Computed values

## triclinic V$_9$TiO$_{25}$ in P$\bar{1}$
HSE06 results
remark: the magnetic order is undecided
total magnetic moment per atom: 0.03 μB/atom